First-principles data

bare Cu(110), reaction MoCl5 → MoCl5* (between the inhibitors) at a full inhibitor layer of butanethiol (bound by BuSH → C4H9S* + ½ H2; 5.6 per nm²), less one molecule per cell,, 1.08 nm² cell by r2SCAN+rVV10 (remark: not checked against measurements; the inhibitors move aside, over an unknown barrier; the top may be a constrained point on the way into the layer) → transition-state level, with the zero of energy at the separated reactants -1.32 eV
amorphous HfO2 with 6.7 OH per nm², reaction GaCl3 → GaCl2* + Cl* at a full inhibitor layer of aniline (bound by aniline + OH* → C6H6N* + H2O; 4.2 per nm²), less one molecule per cell,, 1.19 nm² cell, gas at 10 Pa by transition-state theory on ωB97M-V//r2SCAN+rVV10 (remark: not checked against measurements; one patch of a glass that a learned potential made; with estimated vibrations) → log10[k(250 °C)/s⁻¹] for the adsorbed precursor state reacting 9.4
bare Co(0001), reaction [C4H10O3P]* + Ru(tmm)(CO)3 → [C4H10O3P]Ru(tmm)(CO)2* + CO (Ru(tmm)(CO)3 = tricarbonyl(trimethylenemethane)ruthenium) at a full inhibitor layer of butylphosphonic acid (bound by BuPO3H2 → PC4H10O3* + ½ H2; 5.4 per nm²), less one molecule per cell,, 1.47 nm² cell by r2SCAN+rVV10 (remark: not checked against measurements; other bonds change too) → overall energy change of reaction from isolated reactants to isolated products 2.71 eV
bare W-terminated (0001) WC, reaction Hf(NMe2)4 → C8H23HfN4* + H* (by C-H scission; Hf(NMe2)4 = tetrakis(dimethylamido)hafnium) at a full inhibitor layer of aniline (bound by aniline → C6H6N* + ½ H2; 3.4 per nm²), less one molecule per cell,, 10 Pa gas pressure, 0.88 nm² cell by transition-state theory on optB88-vdW//r2SCAN+rVV10 (remark: not checked against measurements; assumes that the H is carried off; crowded by its periodic images; the layer has a lower form; with estimated vibrations) → log₁₀ of the net reaction rate per surface site (s⁻¹) at 150 °C, side reactions ignored 3.9, log₁₀ of the net reaction rate per surface site (s⁻¹) at 250 °C, side reactions ignored 2.3, log₁₀ of the net reaction rate per surface site (s⁻¹) at 350 °C, side reactions ignored 0.8
bare TiN(100), reaction MoO2Cl2 → MoO2Cl* + Cl* at a full inhibitor layer of 1,3-diisopropylimidazol-2-ylidene (bound by IiPr → C9H15N2* + ½ H2; 1.7 per nm²), less one molecule per cell,, 1.78 nm² cell, gas at 10 Pa by transition-state theory on rev-vdW-DF2//r2SCAN+rVV10 (remark: not checked against measurements; its electronic state is in doubt; the product can fall back, so it assumes a further step that takes 1 s; with estimated vibrations) → log₁₀ of the net reaction rate per surface site (s⁻¹) at 250 °C, side reactions ignored -5.2, log₁₀ of the net reaction rate per surface site (s⁻¹) at 400 °C, side reactions ignored -3.8, log₁₀ of the net reaction rate per surface site (s⁻¹) at 550 °C, side reactions ignored -2.9
clean Mo(110) surface, reaction MoCl5 → MoCl4* + Cl* at a full inhibitor layer of phenylphosphonic acid (bound by PhPO3H2 → PC6H6O3* + ½ H2; 2.0 per nm²), cell footprint 1.54 nm² by rev-vdW-DF2//r2SCAN+rVV10 (remark: not checked against measurements; other bonds change too; the inhibitors move aside, over an unknown barrier) → reaction energy before product desorption, relative to the separated reactants -3.12 eV
model native oxide of Mo: a-MoO3, 4.1 OH nm⁻², H2 adsorbed on a full inhibitor layer of 3-hexyne (bound by hexyne + H* → C6H11*; 2.7 per nm²), 10 Pa gas pressure, 1.46 nm² cell by transition-state theory on optB88-vdW//r2SCAN+rVV10 (remark: r2SCAN+rVV10 missed its lab check on layers' densities and losses; one patch of a glass that a learned potential made) → log10 of the equilibrium site occupancy (fraction of sites) by the intact molecule at 250 °C, neglecting reactions -8.1
clean W(110) surface, reaction MoCl5 → MoCl4* + Cl* at a full inhibitor layer of butanethiol (bound by BuSH → C4H9S* + ½ H2; 6.1 per nm²), 10 Pa gas pressure, 1.48 nm² cell by transition-state theory on rev-vdW-DF2//r2SCAN+rVV10 (remark: not checked against measurements; each molecule is taken to wait as the bound ion; from a constrained structure, not a true saddle; the adsorbed precursor is ionized, so this holds only at about one per cell; the inhibitors move aside, over an unknown barrier; the top may be a constrained point on the way into the layer; with estimated vibrations) → log10[k(400 °C)/s⁻¹] for the adsorbed precursor state reacting -17.1